| compound | symmetry | case | method | remark | result |
|---|---|---|---|---|---|
| AgAuCuVTe4 | P222 | - | DFT-LDA | - | hole eff. mass (directional harmonic avg.) 0.345 mₑ |
| tetragonal manganese silicide (Mn$_3$Si$_4$) | I4/mmm, No. 139 | - | r2SCAN-L | - | volume 10.9 Å³/atom |
| tetragonal FePdOTe | P4/nmm, No. 129 | P = 1.5 GPa | mBEEF | doubtful: it relaxed to a cell whose proportions differ from the given one's by over 8% | volume 16.8 Å³/atom |
| monoclinic ordered In$_{0.75}$Ga$_{0.25}$Se$_{0.75}$S$_{0.25}$ | Cm, No. 8 | - | r2SCAN-L | - | m$_e$* 0.14 mₑ |
| tetragonal lead tungsten nitride (Pb$_3$W$_2$N$_6$) | I4/mmm, No. 139 | - | GGA-PBEsol | without LO-TO splitting | highest optical phonon frequency at Γ 835 cm⁻¹ |
| tetragonal Rb$_2$Ca$_2$SbBi | P4mm, No. 99 | keeping the K$_2$Ca$_2$SbBi lattice | r²SCAN | - | mean NN distance 3.312 Å; mean first-shell distance ⟨R⟩ for the Rb site 3.637 Å |
| LaLuO3 | Pnma | +2% biaxial strain in the (001) plane, other dimensions held | GGA-PBEsol | - | lowest zone-center optical phonon frequency (negative if imaginary) 71.63 cm⁻¹; one-third of the trace of the high-frequency dielectric tensor 4.734; directionally averaged long-wavelength refractive index 2.176 |
| CuSbTe | Pnma | - | GGA-PBEsol | - | lowest zone-center optical phonon frequency (negative if imaginary) 29.53 cm⁻¹; direction-averaged lattice contribution to the thermal conductivity at 300 K 6.919 W/(m·K); direction-averaged lattice contribution to the thermal conductivity at 300 K with every element isotopically pure 7.002 W/(m·K) |
| Cr3Ru | Immm | - | GGA-PBEsol | - | lowest zone-center optical phonon frequency (negative if imaginary) 145.4 cm⁻¹ |
| cubic palladium copper arsenide (Pd$_2$CuAs) | Fm-3m, No. 225 | - | r²SCAN | - | unit-cell edge length a 6.124 Å; D$_{calc}$ 10.16 g/cm3; mean NN distance 2.652 Å |
| rhombohedral lanthanum indium iron oxide (La$_2$InFeO$_6$) | R-3, No. 148 | - | DFT-LDA | not the ground state | total magnetic moment per atom 0.50 Bohr magnetons per atom |
| Sr2H3Br | P-3m1 | - | WC | - | volume 17.3 Å³/atom |